Simulation summary

Tl2Ga2SeTe3 in Pma2, orthorhombic was studied in DFT (PBEsol), where its energy difference ΔE with respect to the Fmm2 ordered configuration equals 0.515 meV atom⁻¹.
Within optB88-vdW, TaTi3Zn2Si2 in Cmme, orthorhombic (remark: doubtful: it includes the strain energy of another functional's geometry) is found to have an energy difference ΔE with respect to the Fmm2 ordered configuration of -3.940 meV atom⁻¹.
Ga2Al2Sb3As in Pm, monoclinic was studied in PBE+D3 (remark: doubtful: it includes the strain energy of another functional's geometry), where its energy difference ΔE with respect to the Fmm2 ordered configuration equals -0.792 meV atom⁻¹.
Within DFT-LDA, Li3PS2Se2 in P-421m (Cmm2 order with 29% unlike pairs) (remark: doubtful: the cells may differ in a second way, such as a distortion that only some of them made, so their differences needn't come from the stated change) is found to have an energy difference ΔE with respect to the Fmm2 ordered configuration of -3.497 meV atom⁻¹.
Nb4CN3 in Pmm2 was studied in DFT (PBE) (remark: doubtful: it includes the strain energy of another functional's geometry), where its energy difference ΔE with respect to the Fmm2 ordered configuration equals -0.906 meV atom⁻¹.